LiZrNiGa (F-43m), T/K = 600; r2SCAN meta-GGA; frequency at which the normalised accumulated lattice thermal conductivity reaches 50% 115 cm-1; frequency at which the normalised accumulated lattice thermal conductivity reaches 90% 171 cm-1